Simulation summary

Task: estimate the binary-encounter-Bethe (BEB) theory on G0W0 levels//ωB97X-D3(BJ) result for gaseous Sn(hmds)2 (name: bis(bis(trimethylsilyl)amido)tin) (remark: not checked against measurements).
Answer: total EI cross section (70 eV) 62.1 Å², total EI cross section (100 eV) 59.2 Å², total EI cross section (200 eV) 45.4 Å², total EI cross section (500 eV) 25.9 Å² and total EI cross section (1000 eV) 15.5 Å²

Task: estimate the binary-encounter-Bethe (BEB) theory on G0W0 levels//ωB97X-D3(BJ) result for gaseous RhCl(NH2) (name: amidochlororhodium) (remark: not checked against measurements; a ground state's spin is unsure).
Answer: total EI cross section (70 eV) 13.1 Å², total EI cross section (100 eV) 12.7 Å², total EI cross section (200 eV) 10.2 Å², total EI cross section (500 eV) 6.08 Å² and total EI cross section (1000 eV) 3.70 Å²

Task: estimate the binary-encounter-Bethe (BEB) theory on Hartree-Fock orbitals with an ωB97M-V threshold result for gaseous ScCl2(NEt2) (name: dichloro(diethylamido)scandium) (remark: not checked against measurements).
Answer: total EI cross section (70 eV) 21.7 Å², total EI cross section (100 eV) 21.2 Å², total EI cross section (200 eV) 16.8 Å², total EI cross section (500 eV) 9.81 Å² and total EI cross section (1000 eV) 5.94 Å²

Q: What does binary-encounter-Bethe (BEB) theory on G0W0 levels//ωB97X-D3(BJ) give for gaseous WF2(OH) (name: difluoro(hydroxo)tungsten) (remark: not checked against measurements; a ground state's spin is unsure)?
A: The total EI cross section (70 eV) is 9.42 Å², the total EI cross section (100 eV) is 9.63 Å², the total EI cross section (200 eV) is 8.33 Å², the total EI cross section (500 eV) is 5.27 Å² and the total EI cross section (1000 eV) is 3.29 Å².

Task: estimate the binary-encounter-Bethe (BEB) theory on G0W0 levels//ωB97X-D3(BJ) result for gaseous MgF(NH2) (name: amidofluoromagnesium) (remark: not checked against measurements).
Answer: total EI cross section (70 eV) 6.61 Å², total EI cross section (100 eV) 6.54 Å², total EI cross section (200 eV) 5.37 Å², total EI cross section (500 eV) 3.26 Å² and total EI cross section (1000 eV) 2.00 Å²

Task: estimate the binary-encounter-Bethe (BEB) theory on G0W0 levels//ωB97X-D3(BJ) result for gaseous CrI3 (name: chromium triiodide) (remark: not checked against measurements).
Answer: total EI cross section (70 eV) 19.5 Å², total EI cross section (100 eV) 18.1 Å², total EI cross section (200 eV) 13.6 Å², total EI cross section (500 eV) 7.70 Å² and total EI cross section (1000 eV) 4.61 Å²

Task: estimate the binary-encounter-Bethe (BEB) theory on G0W0 levels//ωB97X-D3(BJ) result for gaseous InMe2Ph (name: dimethyl(phenyl)indium) (remark: not checked against measurements).
Answer: total EI cross section (70 eV) 25.7 Å², total EI cross section (100 eV) 24.8 Å², total EI cross section (200 eV) 19.6 Å², total EI cross section (500 eV) 11.6 Å² and total EI cross section (1000 eV) 7.05 Å²

Q: What does binary-encounter-Bethe (BEB) theory on G0W0 levels//ωB97X-D3(BJ) give for gaseous CFClI2 (name: chlorofluorodiiodomethane) (remark: not checked against measurements)?
A: The total EI cross section (70 eV) is 16.4 Å², the total EI cross section (100 eV) is 15.5 Å², the total EI cross section (200 eV) is 11.9 Å², the total EI cross section (500 eV) is 6.79 Å² and the total EI cross section (1000 eV) is 4.08 Å².

Task: estimate the binary-encounter-Bethe (BEB) theory on G0W0 levels//ωB97X-D3(BJ) result for gaseous Co(SiCl3) (name: (trichlorosilyl)cobalt) (remark: not checked against measurements).
Answer: total EI cross section (70 eV) 18.3 Å², total EI cross section (100 eV) 17.7 Å², total EI cross section (200 eV) 14.1 Å², total EI cross section (500 eV) 8.50 Å² and total EI cross section (1000 eV) 5.24 Å²

Q: What does binary-encounter-Bethe (BEB) theory on G0W0 levels//ωB97X-D3(BJ) give for gaseous Hf(GeH3)(NMe2)3 (name: tris(dimethylamido)(germyl)hafnium) (remark: not checked against measurements)?
A: The total EI cross section (70 eV) is 36.3 Å², the total EI cross section (100 eV) is 34.8 Å², the total EI cross section (200 eV) is 27.1 Å², the total EI cross section (500 eV) is 15.6 Å² and the total EI cross section (1000 eV) is 9.42 Å².

Q: What does binary-encounter-Bethe (BEB) theory on G0W0 levels//ωB97X-D3(BJ) give for gaseous MoO2(OEt) (name: ethoxodioxomolybdenum) (remark: not checked against measurements)?
A: The total EI cross section (70 eV) is 14.9 Å², the total EI cross section (100 eV) is 14.9 Å², the total EI cross section (200 eV) is 12.5 Å², the total EI cross section (500 eV) is 7.62 Å² and the total EI cross section (1000 eV) is 4.70 Å².

Task: estimate the binary-encounter-Bethe (BEB) theory on G0W0 levels//ωB97X-D3(BJ) result for gaseous SMe (name: methanethiyl radical) (remark: not checked against measurements).
Answer: total EI cross section (70 eV) 7.12 Å², total EI cross section (100 eV) 6.72 Å², total EI cross section (200 eV) 5.10 Å², total EI cross section (500 eV) 2.88 Å² and total EI cross section (1000 eV) 1.72 Å²

Task: estimate the binary-encounter-Bethe (BEB) theory on Hartree-Fock orbitals with an ωB97M-V threshold result for gaseous VCl3(OtBu) (name: (tert-butoxo)trichlorovanadium) (remark: not checked against measurements; its ionization threshold is unsure).
Answer: total EI cross section (70 eV) 22.6 Å², total EI cross section (100 eV) 22.3 Å², total EI cross section (200 eV) 18.0 Å², total EI cross section (500 eV) 10.7 Å² and total EI cross section (1000 eV) 6.51 Å²

Task: estimate the binary-encounter-Bethe (BEB) theory on G0W0 levels//ωB97X-D3(BJ) result for gaseous SeMe(SMe) (name: (methanethiolato)(methyl)selenium) (remark: not checked against measurements).
Answer: total EI cross section (70 eV) 15.1 Å², total EI cross section (100 eV) 14.2 Å², total EI cross section (200 eV) 10.7 Å², total EI cross section (500 eV) 6.00 Å² and total EI cross section (1000 eV) 3.57 Å²

Q: What does binary-encounter-Bethe (BEB) theory on G0W0 levels//ωB97X-D3(BJ) give for gaseous Rh(hfac)(CO)2 (name: dicarbonyl(hexafluoroacetylacetonato)rhodium) (remark: not checked against measurements)?
A: The total EI cross section (70 eV) is 28.3 Å², the total EI cross section (100 eV) is 29.5 Å², the total EI cross section (200 eV) is 26.0 Å², the total EI cross section (500 eV) is 16.7 Å² and the total EI cross section (1000 eV) is 10.5 Å².

Q: What does binary-encounter-Bethe (BEB) theory on G0W0 levels//ωB97X-D3(BJ) give for gaseous AgO (name: silver monoxide) (remark: not checked against measurements)?
A: The total EI cross section (70 eV) is 7.63 Å², the total EI cross section (100 eV) is 7.71 Å², the total EI cross section (200 eV) is 6.62 Å², the total EI cross section (500 eV) is 4.19 Å² and the total EI cross section (1000 eV) is 2.62 Å².

Q: What does binary-encounter-Bethe (BEB) theory on G0W0 levels//ωB97X-D3(BJ) give for gaseous GeHI (name: iodogermylene) (remark: not checked against measurements)?
A: The total EI cross section (70 eV) is 10.0 Å², the total EI cross section (100 eV) is 9.00 Å², the total EI cross section (200 eV) is 6.38 Å², the total EI cross section (500 eV) is 3.43 Å² and the total EI cross section (1000 eV) is 2.00 Å².

Q: What does binary-encounter-Bethe (BEB) theory on G0W0 levels//ωB97X-D3(BJ) give for gaseous Ti(CH2Ph)Cl3 (name: (benzyl)trichlorotitanium) (remark: not checked against measurements)?
A: The total EI cross section (70 eV) is 30.3 Å², the total EI cross section (100 eV) is 29.3 Å², the total EI cross section (200 eV) is 23.0 Å², the total EI cross section (500 eV) is 13.3 Å² and the total EI cross section (1000 eV) is 8.06 Å².

Task: estimate the binary-encounter-Bethe (BEB) theory on G0W0 levels//ωB97X-D3(BJ) result for gaseous RhHCl (name: chlorohydridorhodium) (remark: not checked against measurements).
Answer: total EI cross section (70 eV) 10.7 Å², total EI cross section (100 eV) 10.4 Å², total EI cross section (200 eV) 8.29 Å², total EI cross section (500 eV) 4.91 Å² and total EI cross section (1000 eV) 2.99 Å²

Task: estimate the binary-encounter-Bethe (BEB) theory on G0W0 levels//ωB97X-D3(BJ) result for gaseous ScCp2H (name: bis(cyclopentadienyl)hydridoscandium) (remark: not checked against measurements).
Answer: total EI cross section (70 eV) 28.5 Å², total EI cross section (100 eV) 27.5 Å², total EI cross section (200 eV) 21.5 Å², total EI cross section (500 eV) 12.5 Å² and total EI cross section (1000 eV) 7.57 Å²

Task: estimate the binary-encounter-Bethe (BEB) theory on G0W0 levels//ωB97X-D3(BJ) result for gaseous SiCl2(CO) (name: carbonyldichlorosilicon) (remark: not checked against measurements).
Answer: total EI cross section (70 eV) 13.1 Å², total EI cross section (100 eV) 12.6 Å², total EI cross section (200 eV) 9.75 Å², total EI cross section (500 eV) 5.62 Å² and total EI cross section (1000 eV) 3.38 Å²

Q: What does binary-encounter-Bethe (BEB) theory on G0W0 levels//ωB97X-D3(BJ) give for gaseous Mg(EtCp)(NH2) (name: amido(ethylcyclopentadienyl)magnesium) (remark: not checked against measurements)?
A: The total EI cross section (70 eV) is 23.5 Å², the total EI cross section (100 eV) is 22.6 Å², the total EI cross section (200 eV) is 17.6 Å², the total EI cross section (500 eV) is 10.2 Å² and the total EI cross section (1000 eV) is 6.13 Å².

Task: estimate the binary-encounter-Bethe (BEB) theory on G0W0 levels//ωB97X-D3(BJ) result for gaseous WO2(OMe) (name: methoxodioxotungsten) (remark: not checked against measurements).
Answer: total EI cross section (70 eV) 12.2 Å², total EI cross section (100 eV) 12.3 Å², total EI cross section (200 eV) 10.3 Å², total EI cross section (500 eV) 6.36 Å² and total EI cross section (1000 eV) 3.93 Å²

Task: estimate the binary-encounter-Bethe (BEB) theory on G0W0 levels//ωB97X-D3(BJ) result for gaseous YI2(OH) (name: hydroxodiiodoyttrium) (remark: not checked against measurements).
Answer: total EI cross section (70 eV) 17.7 Å², total EI cross section (100 eV) 16.4 Å², total EI cross section (200 eV) 12.2 Å², total EI cross section (500 eV) 6.85 Å² and total EI cross section (1000 eV) 4.09 Å²

Q: What does binary-encounter-Bethe (BEB) theory on G0W0 levels//ωB97X-D3(BJ) give for gaseous Pt(NH2)(acac) (name: (acetylacetonato)(amido)platinum) (remark: not checked against measurements)?
A: The total EI cross section (70 eV) is 26.8 Å², the total EI cross section (100 eV) is 26.3 Å², the total EI cross section (200 eV) is 21.3 Å², the total EI cross section (500 eV) is 12.7 Å² and the total EI cross section (1000 eV) is 7.75 Å².

Task: estimate the binary-encounter-Bethe (BEB) theory on G0W0 levels//ωB97X-D3(BJ) result for gaseous WBr3 (name: tungsten tribromide) (remark: not checked against measurements).
Answer: total EI cross section (70 eV) 18.2 Å², total EI cross section (100 eV) 17.1 Å², total EI cross section (200 eV) 12.8 Å², total EI cross section (500 eV) 7.24 Å² and total EI cross section (1000 eV) 4.31 Å²

Task: estimate the binary-encounter-Bethe (BEB) theory on G0W0 levels//ωB97X-D3(BJ) result for gaseous FeCl(CO)4 (name: tetracarbonylchloroiron) (remark: not checked against measurements).
Answer: total EI cross section (70 eV) 18.2 Å², total EI cross section (100 eV) 18.7 Å², total EI cross section (200 eV) 16.2 Å², total EI cross section (500 eV) 10.3 Å² and total EI cross section (1000 eV) 6.43 Å²

Task: estimate the binary-encounter-Bethe (BEB) theory on G0W0 levels//ωB97X-D3(BJ) result for gaseous MoBr(CO)4 (name: bromotetracarbonylmolybdenum) (remark: not checked against measurements).
Answer: total EI cross section (70 eV) 21.6 Å², total EI cross section (100 eV) 21.4 Å², total EI cross section (200 eV) 17.5 Å², total EI cross section (500 eV) 10.5 Å² and total EI cross section (1000 eV) 6.46 Å²

Q: What does binary-encounter-Bethe (BEB) theory on G0W0 levels//ωB97X-D3(BJ) give for gaseous TiI3 (name: titanium triiodide) (remark: not checked against measurements)?
A: The total EI cross section (70 eV) is 19.6 Å², the total EI cross section (100 eV) is 18.0 Å², the total EI cross section (200 eV) is 13.3 Å², the total EI cross section (500 eV) is 7.37 Å² and the total EI cross section (1000 eV) is 4.37 Å².

Q: What does binary-encounter-Bethe (BEB) theory on G0W0 levels//ωB97X-D3(BJ) give for gaseous AsMe2(NCO) (name: (isocyanato)dimethylarsine) (remark: not checked against measurements)?
A: The total EI cross section (70 eV) is 14.7 Å², the total EI cross section (100 eV) is 14.4 Å², the total EI cross section (200 eV) is 11.5 Å², the total EI cross section (500 eV) is 6.77 Å² and the total EI cross section (1000 eV) is 4.11 Å².

Q: What does binary-encounter-Bethe (BEB) theory on G0W0 levels//ωB97X-D3(BJ) give for gaseous ZnMe(CH2SiMe3) (name: methyl(trimethylsilylmethyl)zinc) (remark: not checked against measurements)?
A: The total EI cross section (70 eV) is 22.5 Å², the total EI cross section (100 eV) is 21.8 Å², the total EI cross section (200 eV) is 17.4 Å², the total EI cross section (500 eV) is 10.5 Å² and the total EI cross section (1000 eV) is 6.45 Å².

Q: What does binary-encounter-Bethe (BEB) theory on G0W0 levels//ωB97X-D3(BJ) give for gaseous GeMe2I2 (name: diiododimethylgermane) (remark: not checked against measurements)?
A: The total EI cross section (70 eV) is 20.8 Å², the total EI cross section (100 eV) is 19.2 Å², the total EI cross section (200 eV) is 14.2 Å², the total EI cross section (500 eV) is 7.84 Å² and the total EI cross section (1000 eV) is 4.64 Å².